| crystal | symmetry | case | method | remark | result |
|---|---|---|---|---|---|
| La2Zr2O7 | C2/m | interstitial H, in the growth that favours it most | r2SCAN with HSE06 band edges | - | formation energy (E<sub>F</sub> = E<sub>g</sub>/2) 0.57 eV |
| C<sub>20</sub>H<sub>14</sub>N<sub>2</sub>O<sub>2</sub> | P-1 | chlorine on the oxygen site (ClO), atomic position 2i: 0.4, 0.92, 0.67 | r2SCAN+rVV10 with HSE06 band edges | further charges may be stable | unpaired-spin count for q = +1 0.00; unpaired-spin count for q = 0 1 |
| AlNb<sub>4</sub>Te<sub>4</sub>Se<sub>4</sub> | F-43m | (100)-oriented surface, Te<sub>2</sub>Se<sub>2</sub> termination above Nb, from the bulk band edges | r2SCAN+rVV10 | - | electron affinity 4.75 eV |
| CdZnS<sub>2</sub> | P-4m2 | sulfur-on-cadmium antisite (SCd) | r2SCAN with HSE06 band edges | further charges may be stable | free-to-bound emission linewidth at 300 K (electron capture in charge state +1) 0.34 eV |
| AgCuHgSiSe<sub>4</sub> | I-4 | (001)-oriented surface, Cu (out of AgCu) termination above 2 Se, from the bulk band edges | HSE06 | - | IP 5.48 eV |
| β-MgMoO<sub>4</sub> | - | chlorine on the oxygen site (ClO), Wyckoff position 8j (0.14, 0.36, 0.61) | r2SCAN with HSE06 band edges | - | no-phonon line energy for hole trapping by the defect in charge state 0 3.34 eV; relaxation energy for hole capture in charge state 0 0.87 eV; mean phonon energy E<sub>ph</sub> for capture of a hole by the 0 charge state 81 meV; Huang–Rhys factor S (lower bound, hole capture, q = 0) 10.7; classical activation energy for non-radiative capture of a hole by the defect with charge 0 1.76 eV; luminescence peak if a centre of charge 0 captures a hole radiatively 2.47 eV |
| diamond-cubic Si | - | aluminum interstitial migration, charge state +1 | r2SCAN | - | E<sub>m</sub> (at least along [1 0 -1]) 1.31 eV |
| NaDySe<sub>2</sub> | R-3m | hydrogen in an interstitial position (H<sub>i</sub>), in the growth environment that most promotes this defect | r2SCAN+rVV10 with HSE06 band edges | - | defect formation energy of the +1 charge state for E<sub>F</sub> at the valence band edge 0.71 eV; defect formation energy of the -1 charge state for E<sub>F</sub> at the valence band edge 3.53 eV |
| CrO<sub>3</sub> | Ama2 | chlorine on the oxygen site (ClO), 4b (0.25, 0.28, 0.13) | r2SCAN+rVV10 with HSE06 band edges | - | no-phonon line energy for hole trapping by the defect in charge state 0 1.72 eV; relaxation energy for hole capture in charge state 0 0.81 eV; mean phonon energy E<sub>ph</sub> for capture of a hole by the 0 charge state 55 meV; classical activation energy for non-radiative capture of a hole by the defect with charge 0 0.25 eV; luminescence peak if a centre of charge 0 captures a hole radiatively 0.91 eV; emission linewidth at 300 K for hole capture by the 0 charge state 0.56 eV |
| 2H-AgCoO<sub>2</sub> | P6<sub>3</sub>/mmc | carbon on the oxygen site (CO) | HSE06 | - | charge-state transition level (0/-) referenced to the VBM 1.23 eV; charge-state transition level (0/-) under the CBM 1.53 eV; charge-state transition level (-/2-) referenced to the VBM 2.36 eV; charge-state transition level (-/2-) under the CBM 0.41 eV |
| MgCd4S5 | I-4 | S on Cd's site | HSE06 | - | charge-state transition level (2+/+) referenced to the VBM 0.19 eV; charge-state transition level (2+/+) under the CBM 2.39 eV; charge-state transition level (+/0) referenced to the VBM 0.82 eV; charge-state transition level (+/0) under the CBM 1.77 eV; charge-state transition level (0/-) referenced to the VBM 1.86 eV; charge-state transition level (0/-) under the CBM 0.73 eV |
| Y<sub>5</sub>Pd<sub>4</sub>Si<sub>6</sub> | Immm | (001)-oriented surface, Y termination above 2 Pd | r2SCAN | - | E<sub>surf</sub> 1.64 J/m2 |